{"compound": "EuYN2", "space_group": "#129", "method": "r2SCAN", "shear modulus [GPa]": 89, "Young's modulus [GPa]": 222}
{"compound": "BaMgSn", "space_group": "P4/nmm", "method": "r2SCAN+rVV10", "shear modulus [GPa]": 23, "Young's modulus [GPa]": 56}
{"compound": "SrAgGe", "space_group": "P63/mmc", "system": "no spin", "method": "r2SCAN", "shear modulus [GPa]": 20, "Young's modulus [GPa]": 53}
{"compound": "monoclinic CaSi2O5", "method": "r2SCAN", "shear modulus [GPa]": 77, "Young's modulus [GPa]": 202}
{"compound": "Zr2RuIn8", "space_group": "#123", "method": "r2SCAN", "shear modulus [GPa]": 30.6, "Young's modulus [GPa]": 82}
{"compound": "Li2PtF6", "space_group": "P42/mnm", "method": "r2SCAN", "shear modulus [GPa]": 27, "Young's modulus [GPa]": 70}
{"compound": "GaAlN2", "space_group": "Pna21", "method": "PBE", "shear modulus [GPa]": 112, "Young's modulus [GPa]": 278}
{"compound": "WRe2Ni2Os", "space_group": "Pmma", "method": "r2SCAN", "shear modulus [GPa]": 144, "Young's modulus [GPa]": 379}
{"compound": "TiFeSi", "space_group": "Ima2", "system": "no spin", "method": "r2SCAN", "shear modulus [GPa]": 123, "Young's modulus [GPa]": 308}
{"compound": "SrCdSi", "space_group": "P63/mmc", "method": "r2SCAN", "shear modulus [GPa]": 36.4, "Young's modulus [GPa]": 87}
{"compound": "HoAu4", "space_group": "#25", "method": "PBE", "shear modulus [GPa]": 21, "Young's modulus [GPa]": 60}
{"compound": "Sr2PtIrO5", "space_group": "#83", "system": "spin-paired calculation", "method": "r2SCAN", "shear modulus [GPa]": 39.3, "Young's modulus [GPa]": 109}
{"compound": "NaReO4", "space_group": "#216", "method": "PBE", "shear modulus [GPa]": 2, "Young's modulus [GPa]": 7}
{"compound": "Ti2B2N", "space_group": "R-3m", "system": "no spin", "method": "PBE", "shear modulus [GPa]": 225, "Young's modulus [GPa]": 524}
{"compound": "ErMg2", "space_group": "I4/mmm", "method": "PBE", "shear modulus [GPa]": 22, "Young's modulus [GPa]": 56}
{"compound": "ScMgAl", "space_group": "Cmmm", "method": "r2SCAN", "shear modulus [GPa]": 37, "Young's modulus [GPa]": 93}
{"compound": "Eu2RhPd2Si3", "space_group": "Amm2", "method": "r2SCAN", "shear modulus [GPa]": 39, "Young's modulus [GPa]": 104}
{"compound": "Eu3Cu2Zn2P4", "space_group": "#164", "method": "r2SCAN", "shear modulus [GPa]": 52, "Young's modulus [GPa]": 126}
{"compound": "ScBC", "space_group": "Cmcm", "method": "r2SCAN", "shear modulus [GPa]": 105, "Young's modulus [GPa]": 257}
{"compound": "CaIr2Ge2", "space_group": "I4/mmm", "method": "r2SCAN", "shear modulus [GPa]": 75, "Young's modulus [GPa]": 189}
{"compound": "Th4Pa3Ru3", "space_group": "P63mc", "method": "r2SCAN", "shear modulus [GPa]": 28, "Young's modulus [GPa]": 75}
{"compound": "Sr2C6(CO3)F2", "space_group": "#38", "method": "r2SCAN+rVV10", "shear modulus [GPa]": 40, "Young's modulus [GPa]": 102}
{"compound": "DyCoB2", "space_group": "#62", "method": "PBE", "shear modulus [GPa]": 105, "Young's modulus [GPa]": 259}
{"compound": "NaYHg4O4", "space_group": "#15", "method": "r2SCAN", "shear modulus [GPa]": 21, "Young's modulus [GPa]": 55}